First-principles data

Compound, Symmetry, Functional, Remark, Formation energy from the elements [eV atom⁻¹]
Re2YLaCSi2, "Cm, No. 8", hybrid DFT (HSE06), -, -0.65
AgSrAs, "Immm, No. 71", DFT (PBEsol), -, -0.67
NiCo8Pd2, "C2/m, No. 12", DFT (r2SCAN), -, 0.02
Co4NbSc, "F-43m, No. 216", RPA@r2SCAN, -, -0.17
Ga2NbTiAs2, "P4mm, No. 99", PET-OMAD-S (machine-learned potential), -, -0.51
KCsGe2As2, "P3m1, No. 156", DFT (PBEsol), -, -0.29
Nb5Mo4Fe, P4/mmm, MS-PBEl, doubtful: it includes the strain energy of another functional's geometry, -0.10
Zr2SnSe6, P-31m, rev-vdW-DF2, -, -0.97
Ta2BSe2, "R-3m, No. 166", optB88-vdW, doubtful: it includes the strain energy of another functional's geometry, -0.83
Ni5Ti, "Cmmm, No. 65", DFT (r2SCAN), -, -0.26
TiLiNaTeO6, "R3, No. 146", WC, doubtful: it includes the strain energy of another functional's geometry, -2.03
Ni4In, "Immm, No. 71", DFT (PBEsol), -, 0.01